Simulation summary

WC-type NbN (P-6m2), -2% biaxial strain in the (10-10) plane / r²SCAN (remark: doubtful) / electron-phonon resistivity at 300 K 26.0 μΩ·cm; vs measured: unstrained NbN (fcc, Fm-3m): resistivity = 78 μΩ cm
InAl6P7 (Imm2) / MACE-MPA-0 (machine-learned potential) / enthalpy of formation -0.57 eV per atom
SrPdO3 (P6322) / r2SCAN+D3(BJ) / orientationally averaged electronic relative permittivity εr,∞ 4.834 / directionally averaged long-wavelength refractive index 2.199
wurtzite CdTe, +1% uniaxial strain along [0001] / bond-order (force field) / E(ε) − E(0) 0.533 meV per atom / uniaxial stress σ (positive in tension) 0.504 GPa
InB2P2Sb (P3m1) / GGA-PBEsol / wavenumber of the lowest-lying optical phonon at the Brillouin zone centre (negative if imaginary) 58.07 cm⁻¹
Al2AsPSe6Te2 (P1), on the lattice of Ga2AsPSe6Te2 / HSE / calculated Eg 1.14 eV
HfPb2GeO8 (Imm2) / GGA-PBEsol / calculated minimum direct band gap 0.228 eV
WTa3 (Immm) / SG4 / atomic volume 17.1 A^3/atom
WRu3 (Pmm2) / r2SCAN+SOC / enthalpy of formation -0.01 eV per atom
CsRbKP (F-43m) / LDA / harmonic average of the effective mass of holes over crystal directions 0.793 m_e
SrCuBiS3 (Cmcm) / M05-2X / calculated Eg 4.61 eV
YMgLaAg (F-43m) / r2SCAN+rVV10 / average DOS within approximately ±0.2 eV of the Fermi level 1.077 states/eV per atom / mean Fermi speed 2.843 10⁵ m/s